Computed values

## ZnO(0001) (wurtzite, hydroxylated, 5.6 bridging OH/nm²), C atom (bonded to O, and to O and Zn of the surface) of intact adsorbed CO, at a coverage of 0.92/nm²
r²SCAN on r²SCAN+rVV10 geometries results
remark: the slab has an unscreened polarization field; a bond of the surface opens
ground-state Bader charge of C: 1.29 e
final-state Bader charge of C, including the core-hole charge: 0.45 e
Bader electrons gained by the adsorbate upon core-hole creation (overestimates the charge transfer): 1.18

## pristine Cu(111), C atom (bonded to H, 2 C and Ru; one of 2 alike) of intact adsorbed tricarbonyl(1,3-cyclohexadiene)ruthenium, at a coverage of 1.14/nm²
r²SCAN on r²SCAN+rVV10 geometries results
remark: partly dissociated, with a bond stretched by over 18%; at best metastable, as a reacted form is lower
ground-state Bader charge of C: -0.08 e
final-state Bader charge of C, including the core-hole charge: -1.18 e
Bader electrons gained by the adsorbate upon core-hole creation (overestimates the charge transfer): 0.85
spread of the C 1s initial-state shifts across like atoms (highest minus lowest): 0.08 eV